Crystal & Case & Theory & Lowest zone-centre optic mode frequency (negative when imaginary) [1/cm] \\
\hline
AuCd-type MoPt & uniaxial ε_[001] = +1%, ε$_⊥$ = 0 & PET-MAD-S 1.6 (machine-learned potential) & 88.66 \\